Computed values

[HSE06] interstitial O near the interface of SiO2 on Si(111), 9.0 Å into the Si from interface 2, bonded to 2 Si at charge 0 (remark: one site in one model): net spin magnetic moment in charge state 0 = 0.00 Bohr magnetons, shortest bond distance from the O atom, to a neighbouring Si, charge state 0 = 1.618 Å, IAO partial charge on O (charge state 0) = -0.92 e
[HSE06] C_Si–H complex near the interface between SiO₂ and the polar faces of 4H-SiC, 3.8 Å into the 4H-SiC from interface 2, the C face, (000-1), of 4H-SiC against SiO2 (remark: one site in one model; the passivant doesn't stay bonded at the defect): net spin magnetic moment in charge state +1 = 0.00 Bohr magnetons